interstitial H in amorphous In-Ga-Zn oxide (In:Ga:Zn = 1:2:1), charge -1, as a hydroxyl whose O is bonded to Ga at 1.86 Å, In at 2.14 Å, In at 2.61 Å, with the next O 1.55 Å from H by r²SCAN (remark: a learned potential made the glass; this method's wavenumbers just missed their lab check) → harmonic ν(O-H) 2882 cm^-1, O–H bond length 1.006 angstrom, net atomic charge of H from Bader analysis 0.62 e
gas-phase dissociative electron attachment e⁻ + FeCpCl → FeCp + Cl⁻ by ωB97M-V//ωB97X-D3(BJ) (remark: not checked against measurements; a ground state's spin is unsure) → thermochemical reaction threshold ΔE(0 K) 1.32 eV
isolated neutral Cd–Sn atom pair, CM-frame energies, classical scattering off the repulsive wall of the lowest electronic state found by scalar-relativistic ωB97M-V (remark: not checked against measurements) → diffusion cross-section Q⁽¹⁾ at E = 100 eV 5.45 Å², diffusion cross-section Q⁽¹⁾ at E = 300 eV 3.57 Å², diffusion cross-section Q⁽¹⁾ at E = 1000 eV 1.99 Å², diffusion cross-section Q⁽¹⁾ at E = 3000 eV 1.09 Å²
organosilicate glass (SiCOH) with CH2 as a quarter of its bridges (modelled as Si32C16O48H32), one NO molecule by transition-state theory on PBE0-D3(BJ) on r2SCAN+rVV10 geometries (remark: not checked against measurements; the glass is a bond-switching model; the search can miss sites where the gas takes an electron or reacts; uncertain by an order of magnitude or more; a real film may be far more permeable) → 5-cell median of log₁₀ permeability at 25 °C in the dilute limit, with permeability in mol·m/(m²·s·Pa) -23.7, 5-cell median of log₁₀ permeability at 200 °C in the dilute limit, with permeability in mol·m/(m²·s·Pa) -20.5, 5-cell median of log₁₀ permeability at 400 °C in the dilute limit, with permeability in mol·m/(m²·s·Pa) -18.8
initially bare HfO2(-111) (monoclinic phase) + 1.5 HF/nm² adsorbed, removal of one surface atom as H2O(g), in-plane supercell area: 1.31 nm2 by RPBE//r2SCAN+rVV10 (remark: not checked against measurements; an upper bound) → energy cost of removal at the easiest site found, with any ligands abstracted from the surface 1.58 eV
gaseous TiCp(OH)3⁺, doublet, cation of: (cyclopentadienyl)trihydroxotitanium by ωB97X-D3(BJ) → energy of zero-point vibrations 3.301 eV
one F atom replacing one O atom in amorphous In-Ga-Zn oxide (In:Ga:Zn atomic ratio 5:1:3), at an O position whose bonds measured 1.91 and 1.98 Å to Zn and 2.29 and 2.50 Å to In before the defect was created by DD-PBE0 (remark: a learned potential made the glass; not checked against measurements; one site in one model; includes a lasting rearrangement of the glass) → ΔE for filling V_O with ½F2 (q = 0 → +1, EF = E_CBM, negative if favorable) -5.28 eV, ΔE for filling V_O with ½F2 (q = +2 → +1, EF = E_CBM, negative if favorable) -4.71 eV
attack by H3PO4(aq) on the SiON model cluster Si(NH2)2(OH)-OSiH3 with rupture of the Si–O bond, 3 additional explicit H₂O, etchant at 1 mol L⁻¹, associative reaction path by r2SCAN-D4/SMD//B3LYP-D4 (remark: this method missed its lab check; the change with temperature is unreliable; probably overstates the barrier, as another protonated group would leave first; a lower path may exist) → log10(k_Eyring/s⁻¹) per bond at 80 °C with 1 mol/L etchant 1.7, log10(k_Eyring/s⁻¹) per bond at 160 °C with 1 mol/L etchant 3.8